Simulation summary

When a freestanding NW (wire axis ∥ [010], D = 0.93 nm) of Ru2Si in Pnma, orthorhombic (21 atoms/cell, cell formula Ru14Si7, 300 K, I ∥ wire axis) is calculated with PBEsol on rescaled r2SCAN geometries (remark: not checked against measurements; functionals differ widely on its moments), the ballistic conductance (Fermi level shifted by -0.2 eV) is 5.29 G₀, the ballistic conductance (Fermi level shifted by -0.1 eV) is 4.55 G₀, the ballistic conductance (Fermi level shifted by +0.1 eV) is 4.39 G₀ and the ballistic conductance (Fermi level shifted by +0.2 eV) is 4.12 G₀. We ran r²SCAN on a freestanding NW (wire axis ∥ [110], D = 0.8 nm) of HfN in Fm-3m, cubic (14 atoms/cell, cell formula Hf7N7, 300 K, I ∥ wire axis) (remark: not checked against measurements; magnetic here, unlike the bulk, perhaps spuriously; another spin state competes) and found that its ballistic conductance (Fermi level shifted by -0.2 eV) is 1.51 G₀, its ballistic conductance (Fermi level shifted by -0.1 eV) is 1.38 G₀, its ballistic conductance (Fermi level shifted by +0.1 eV) is 1.70 G₀ and its ballistic conductance (Fermi level shifted by +0.2 eV) is 2.29 G₀.